Simulation summary

Formula, Symmetry, Method, Compression modulus [GPa]
Y3Ni7Si2, R-3m, r2SCAN meta-GGA, 140
Sr4Ta2O9, P6_3/m, r2SCAN meta-GGA, 95
Ca3Ag2Ge, P-3m1, r2SCAN meta-GGA, 45
Y4ON3, Pm-3m, r2SCAN meta-GGA, 170